Calculated properties

Calculations on Y2Ru5SiB2 in P4/mbm with r2SCAN meta-GGA yield a V/N of 13.7 Å³/atom.

Calculations on Y2Ru in I4/mcm with r2SCAN meta-GGA yield a ΔEf of -0.30 eV atom⁻¹.

Calculations on cubic MnZrF6 in Fm-3m with r2SCAN+U yield an average Bader charge of Mn of 1.71 e, an average Bader charge of Zr of 2.91 e and an average Bader charge of F of -0.77 e.

Calculations on Mo2Ga4Al3 in C2/m with r2SCAN meta-GGA yield a partial DOS of Mo 4d states at EF per eV and Mo atom of 0.88, a partial DOS of Ga 4s states at EF per eV and Ga atom of 0.072, a partial DOS of Ga 4p states at EF per eV and Ga atom of 0.14 and a partial DOS of Al 3p states at EF per eV and Al atom of 0.18.